formula	space group	method	result
Pt8Ge	No. 139	r2SCAN	shear modulus 48 GPa; Young's modulus 135 GPa
LiCuHgHfO4	No. 13	r2SCAN	formation energy -2.01 eV per atom